First-principles data

Calculations on Zr5Pd4Zn (P4/mmm, No. 123) with r²SCAN yield a λ at the reflectance dip of 400 nm and a minimum reflectance of the dip of 30 %.
Calculations on Mg2In3Bi4 (C2/m, No. 12) with r2SCAN+rVV10 yield a shortest Mg–Bi distance of 2.91 angstrom, a shortest In–Bi distance of 3.23 angstrom and a first-neighbor distance r(In–In) of 3.36 angstrom.
With r²SCAN, we obtain for niobium pentoxide (P1, No. 1) a shortest Nb–O distance of 1.75 angstrom.
Calculations on Pd7Ag4Au (P-1, No. 2) with r²SCAN yield an electronic density of states N(E_F) with SO coupling of 0.66 per eV per atom.